compound, symmetry, functional, remark, energy of mixing from CaHf2Ir2 and CaZr2Ir2 in the I4/mmm structure [meV/atom]
CaHfZrIr2, I-4m2, DFT-LDA, doubtful: it includes the strain energy of another functional's geometry, 1.969
Ca2HfZr3Ir4, C222, DFT-LDA, doubtful: it includes the strain energy of another functional's geometry, 0.898